DFT results

trigonal RbMgSbI6 (space group P312); DFT (r2SCAN); hole mass (harmonic mean over directions): 3.576 m_e
orthorhombic scandium niobate (space group Pnc2); DFT (r2SCAN) (remark: doubtful); hole mass (harmonic mean over directions): 3.152 m_e
NaAgC2 (space group P4/mmm); MGGAC; hole mass (harmonic mean over directions): 0.923 m_e
tetragonal sodium strontium bismuth fluoride (Na2SrBiF) (space group P4/mmm); DFT (PBEsol) (remark: doubtful: the gap is so narrow that the bands may be inverted); hole mass (harmonic mean over directions): 0.221 m_e
trigonal CsGaPH (space group P3m1); DFT (PBEsol); hole mass (harmonic mean over directions): 0.493 m_e; shear modulus (Hill average): 25.02 GPa; Young's modulus (Hill average): 61.67 GPa; elastic constant C11: 90.49 GPa; elastic constant C12: 23.60 GPa
TlInSeBr6 (space group I-4); DFT (PBEsol) (remark: doubtful: two programs disagree under PBEsol); hole mass (harmonic mean over directions): 1.203 m_e
rhombohedral Zr3S2Se4 (space group R3); MN12-L; hole mass (harmonic mean over directions): 0.663 m_e
tetragonal Al2SiSe (space group I-42d); DFT (PBEsol); hole mass (harmonic mean over directions): 0.557 m_e; shear modulus (Hill average): 31.24 GPa; Young's modulus (Hill average): 80.45 GPa; elastic constant C11: 89.54 GPa; elastic constant C12: 51.45 GPa; elastic constant C13: 47.82 GPa